compound	symmetry	case	theory	V/N [Å^3/atom]
CdZnO2	Cm	+1% uniaxial strain along [010]	DFT (PBE)	14.4